DFT results

Crystal & Space group & Case & Theory & Result \\
\hline
tantalum heminitride & #164 & randomly distributed B_N substitutional defects, defect-to-lattice-site ratio 12.1:100, corresponding to 36% of the nitrogen positions & PBEsol & minimum interatomic distance r$_{min}$ for B-B pairs 3.09 Å; shortest B–N distance 3.08 Å; shortest B–Ta distance 2.18 Å; minimum interatomic distance r$_{min}$ for N-N pairs 3.07 Å; shortest N–Ta distance 2.15 Å; minimum interatomic distance r$_{min}$ for Ta-Ta pairs 2.92 Å \\
titanium & #194 & random distribution of interstitial boron, defect-to-lattice-site ratio 3.1:100 & PBEsol & minimum interatomic distance r$_{min}$ for B-B pairs 3.32 Å; shortest B–Ti distance 2.11 Å; minimum interatomic distance r$_{min}$ for Ti-Ti pairs 2.62 Å \\